{"compound": "Cu", "space_group": "Fm3̄m, cubic", "system": "brittle cleavage along a (100) sheet of Cd solutes occupying Cu lattice sites, 3.92 Cd per nm² or 1 per 4 primitive cells of the plane, neutral cell, cut between atomic planes 1.79 Å apart", "method": "PBEsol on rescaled r2SCAN geometries", "remark": "the same calculation in r2SCAN missed its lab check", "change in the relaxed work of separation per Cd atom (its segregation energy from the crystal to the new surface, negative if it embrittles) [eV]": -1.02, "relative change in the relaxed work of separation (from the pure crystal's) [%]": -17.7}